Simulation summary

formula & space group & case & method & remark & result & observed \\
\hline
zinc-blende CdS & F-43m & at 2 GPa & LDA & - & m_h* (harmonic average over directions) 0.251 mₑ & CdS (P63mc) at ambient pressure: hole mass = 0.8 m_e (density-of-states) \\
HgZn2S3 & #156 & - & LDA & - & m_h* (harmonic average over directions) 0.270 mₑ & - \\
Li2CN2 & I4/mmm & -1.5% biaxial strain in the (001) plane & LDA & - & m_h* (harmonic average over directions) 1.030 mₑ; E(ε) − E(0) 1.463 meV/atom; mean in-plane stress σ_∥ (positive = tensile) -1.173 GPa & - \\
ordered AlP0.75As0.25 & #160 & - & r2SCAN & - & m_h* (harmonic average over directions) 0.363 mₑ & - \\
TiSi3C4 & #115 & ε_biax = +1% in the (001) plane & r2SCAN & - & m_h* (harmonic average over directions) 0.654 mₑ; E(ε) − E(0) 2.365 meV/atom; mean in-plane stress σ_∥ (positive = tensile) 3.708 GPa & - \\
MgZnO2 & P-4m2 & +1.6% biaxial strain in the (100) plane, other dimensions held & PW91 & - & m_h* (harmonic average over directions) 0.762 mₑ; E(ε) − E(0) 4.968 meV/atom; mean in-plane stress σ_∥ (positive = tensile) 3.822 GPa & - \\
hexagonal lanthanum oxysulphide & - & (0001) in-plane biaxial strain of +2.4%, no out-of-plane cell relaxation & PBE+D3(BJ) & - & m_h* (harmonic average over directions) 1.843 mₑ; E(ε) − E(0) 16.22 meV/atom; mean in-plane stress σ_∥ (positive = tensile) 5.122 GPa & - \\
ordered Ga0.5Al0.5P & #115 & - & WC & - & m_h* (harmonic average over directions) 0.276 mₑ & - \\
AlBN2 & P-4m2 & +4.5% shear strain between [001] and [100] & PBE & - & m_h* (harmonic average over directions) 1.239 mₑ & - \\
3C-SiC & F-43m & +2% uniaxial strain along [110], other dimensions held & GFN1-xTB (tight binding) & - & m_h* (harmonic average over directions) 0.729 mₑ; E(ε) − E(0) 5.638 meV/atom; σ_uniaxial (tensile > 0) 7.899 GPa & unstrained SiC (3C, F-43m): hole mass = 0.45 m_e \\
B1 lithium fluoride & - & under 6 GPa pressure & GLLB-SC & doubtful & m_h* (harmonic average over directions) 2.718 mₑ & - \\
rock-salt MgS & Fm-3m & - & PBE+D3(BJ) & doubtful & m_h* (harmonic average over directions) 0.506 mₑ & - \\
Ca3Ga3SnGe2H3 & R3 & - & PBEsol & - & m_h* (harmonic average over directions) 0.198 mₑ; Hill shear modulus 39.09 GPa; VRH Young's modulus 94.09 GPa; max. Γ phonon freq. (computed cell) 1219 cm⁻¹; ΔE_mix vs. P3m1 CaGaGeH and P3m1 CaGaSnH 5.632 meV/atom; Poisson's ratio (Hill) 0.203 & - \\
half-Heusler ScNiSb & #216 & under 2.5 GPa pressure & PBEsol & doubtful: the gap is so narrow that the bands may be inverted & m_h* (harmonic average over directions) 0.362 mₑ & - \\
KYTe2 & #166 & - & PBEsol & - & m_h* (harmonic average over directions) 0.315 mₑ & - \\
zinc-blende ZnSe & - & - & WC & - & m_h* (harmonic average over directions) 0.211 mₑ & hole mass = 0.6 m_e (zincblende, 300 K) \\